Q: What does r2SCAN meta-GGA give for a (010)-oriented surface of ZnBe2S3 [Imm2]?
A: The γ_surf is 0.60 J/m².

Task: estimate the r2SCAN+rVV10 result for the (10-11) surface of ClO3F [R3m].
Answer: γ_surf 0.07 J/m²

Task: estimate the r2SCAN+rVV10 result for a (11-20)-oriented surface of BP [P63mc].
Answer: γ_surf 2.14 J/m²

Task: estimate the r2SCAN meta-GGA result for a (101)-oriented surface of Zr2CN [C2/m].
Answer: γ_surf 1.63 J/m²

Q: What does r2SCAN+rVV10 give for a (110)-oriented surface of Hf10CuGa2Sb5 [Cm]?
A: The γ_surf is 1.82 J/m².

Q: What does DFT (PBEsol) give for the (103) surface of BaPtSi2P [I4mm]?
A: The γ_surf is 0.89 J/m².

Q: What does r2SCAN meta-GGA give for a (0001)-oriented surface of Na3F2 [R-3m]?
A: The γ_surf is 0.47 J/m².

Task: estimate the r2SCAN meta-GGA result for a (21-34)-oriented surface of Lu3InO6 [R-3].
Answer: γ_surf 1.44 J/m²

Task: estimate the DFT (PBEsol) result for the (102) surface of WRe [P4/nmm] (remark: perhaps lowered by a distortion).
Answer: γ_surf 3.26 J/m²

Task: estimate the r2SCAN meta-GGA result for a (010)-oriented surface of Mn2GeSi [P21].
Answer: γ_surf 1.42 J/m²

Task: estimate the r2SCAN meta-GGA result for the (100) surface of Zn3BeS4 [P-43m].
Answer: γ_surf 0.88 J/m²

Q: What does r2SCAN meta-GGA give for a (11-20)-oriented surface of MgZn3GaAsSe4 [R3m]?
A: The γ_surf is 0.49 J/m².

Q: What does r2SCAN+rVV10 give for a (10-11)-oriented surface of Sc2Zr3Te6 [P-31m]?
A: The γ_surf is 0.80 J/m².

Q: What does r2SCAN meta-GGA give for a (10-14)-oriented surface of CaLa2Si2S2 [R-3m]?
A: The γ_surf is 0.71 J/m².

Task: estimate the r2SCAN meta-GGA result for the (10-11) surface of Rb2K4O [P-6m2].
Answer: γ_surf 0.09 J/m²

Task: estimate the r2SCAN meta-GGA result for a (100)-oriented surface of CuBe [P213].
Answer: γ_surf 1.80 J/m²